Calculated properties

Crystal & Space group & System & Method & Mean nearest-neighbour (NN) distance of tantalum for a coordination number of 7 [angstrom] \\
\hline
Y2TaNbO8 & P1 & 2 + 2 superlattice & DFT (PBE) & 2.082 \\